First-principles data

vitreous SiO₂, one triplet O2 molecule
functional: r2SCAN on r2SCAN+rVV10 geometries
remark: not checked against measurements; a learned potential made the glass; the search can miss sites where the gas takes an electron or reacts
barrier to permeation (highest point of the easiest path through the glass, relative to the free gas, median over 5 cells): 0.70 eV
barrier to diffusion (highest point of the easiest path through the glass, relative to the lowest site, median over 5 cells): 0.81 eV